DFT results

Formula; Symmetry; System; Functional; Remark; Result
CrNbS4; P-6m2, #187; -; rVV10; doubtful; lowest ω_opt(Γ) (< 0 if imaginary) 25.33 cm^-1
InN; -; +0.75% biaxial strain in the (0001) plane; GFN1-xTB (tight binding); -; lowest ω_opt(Γ) (< 0 if imaginary) 67.60 cm^-1
Al3PAs2; Cmc21; -; PET-OMat-S (machine-learned potential); -; lowest ω_opt(Γ) (< 0 if imaginary) 78.77 cm^-1
CuPt-type In0.5Ga0.5As; -; -1% biaxial strain in the (0001) plane; GGA-PBEsol; -; lowest ω_opt(Γ) (< 0 if imaginary) 45.93 cm^-1
ordered Mg0.25Zn0.75Se; P3m1, #156; -; r2SCAN+D3(BJ)-ATM; -; "lowest ω_opt(Γ) (< 0 if imaginary) 39.83 cm^-1; mean clamped-ion dielectric constant 5.774; static refractive index n(0) averaged over directions 2.403"
MgCd5S3Se3; Pm, #6; -; MACE-MPA-0 (machine-learned potential); -; lowest ω_opt(Γ) (< 0 if imaginary) 32.24 cm^-1
ordered AlP0.6As0.4; I-4m2, #119; -; r²SCAN; -; "lowest ω_opt(Γ) (< 0 if imaginary) 88.80 cm^-1; static refractive index n(0) averaged over directions 2.770"
ordered Hf0.5Zr0.5S2; -; nanosheet; GGA-PBE; -; lowest ω_opt(Γ) (< 0 if imaginary) 51.62 cm^-1